First-principles data

Calculations on Na2RbCsH4O4 (Cm, #8) with PBE+D4 (remark: doubtful) yield a direction-averaged hole mass m_h (harmonic mean) of 1.801 m_e.
Calculations on the CrB-type NiZr(001) surface (10.0 Å film) with r2SCAN meta-GGA (remark: doubtful: it includes the strain energy of another functional's geometry) yield a surface energy per unit area of 2.04 J/m^2.